{"compound": "ordered Hf₀.₅Ti₀.₅TaSe₄", "system": "I_Se center (site 1 of 8) in a sheet, 1 in 32", "method": "HSE06", "remark": "doubtful", "work function [eV]": 5.23}
{"compound": "Pd₇Sn", "space_group": "Fm-3m", "method": "BEEF-vdW", "density of states within about 0.4 eV of the Fermi energy [states/eV per atom]": 1.196}
{"compound": "D022 Al₃Nb", "system": "Ni_Al center (site 1 of 2), 1 in 27", "method": "r²SCAN", "lattice parameter a [Å]": 3.825, "cell parameter along the c axis [Å]": 8.574, "average distance from the dopant site to its 12 nearest neighbors [Å]": 2.784, "relative change in volume per atom [%]": -0.519}
{"compound": "SbTa", "space_group": "P2₁3", "method": "PET-OMat-S (machine-learned potential)", "average volume per atom [Å^3/atom]": 20.2}
{"compound": "Al₂GaHf", "space_group": "I4/mmm", "system": "Hf_Al× center, 36-atom cell", "method": "PBEsol", "density of states within about 0.4 eV of the Fermi energy [states/eV per atom]": 0.340}
{"compound": "Ca₂Pb₃SnSr₂Te₈", "space_group": "C2/m", "method": "HSE06", "ΔHf [eV atom⁻¹]": -1.12}
{"compound": "Al₇Ti", "space_group": "Fm-3m", "system": "Al_Ti× center, 32-atom cell", "method": "PBEsol+DMFT", "largest long-lived d-shell local moment in the paramagnetic state [μ_B]": 0.226, "maximum equal-time d-shell moment [μ_B]": 1.697}
{"compound": "Ba₂BiKO₅", "space_group": "Immm", "method": "r²SCAN", "average volume per atom [Å^3/atom]": 18.8}